Computed values

Compound  System  Method  Remark  Bader charge of C (ground state) [e]  Bader charge of C (with the core hole, counting its charge) [e]  Adsorbate's gain of Bader electrons with the core hole (which overstates the charge transfer)
α-cristobalite SiO<sub>2</sub>(101) surface with 4.9 single silanol groups per nm²  C atom (in C4H10Al; bonded to 3 H and C; 1.5 Å above the adsorbate-free surface's top heavy atom) of the adsorbed product of the step O-H* + AlEt3 → O-AlEt2* + C2H6, surface coverage 0.61 nm⁻²  r2SCAN on r2SCAN+rVV10 geometries  the product may have lower forms  0.09  -1.07  0.06